[RhCl3(H2O)3](aq) (octahedral, singlet) was studied in B3LYP-D4/C-PCM with 12 explicit outer waters, where its av. Rh–Cl bond distance equals 2.379 Å, its average Rh–OH₂ bond length equals 2.067 Å, its total number of HBs donated to the outer solvating waters equals 6 and its number of solute–outer water hydrogen bonds with the solute as acceptor equals 7.